{"formula": "AuIn₂ (331)", "sg": "No. 225", "xc": "r2SCAN+rVV10", "E_surf [J/m2]": 0.88}
{"formula": "LaRh (010)", "sg": "No. 63", "xc": "r2SCAN+rVV10", "E_surf [J/m2]": 0.89}
{"formula": "LiZr4Se5", "sg": "R3m", "case": "(0001) surface", "xc": "r2SCAN meta-GGA", "E_surf [J/m2]": 0.53}
{"formula": "La₃Mg₃Ni₂Al (11-21)", "sg": "No. 189", "case": "treated as non-magnetic", "xc": "r2SCAN meta-GGA", "E_surf [J/m2]": 0.91}
{"formula": "BaHo₂BeO₅ (001)", "sg": "No. 127", "case": "alternate slab termination", "xc": "r2SCAN meta-GGA", "remark": "may be polar", "E_surf [J/m2]": 2.82}
{"formula": "Li2BaI4", "sg": "P4/nbm", "case": "(112) surface", "xc": "r2SCAN+rVV10", "E_surf [J/m2]": 0.25}
{"formula": "Pd₃In₃Ga₄ (110)", "sg": "No. 229", "xc": "r2SCAN+rVV10", "E_surf [J/m2]": 1.11}
{"formula": "RbTlF₂ (110)", "sg": "No. 129", "xc": "r2SCAN+rVV10", "remark": "perhaps lowered by a distortion", "E_surf [J/m2]": 0.37}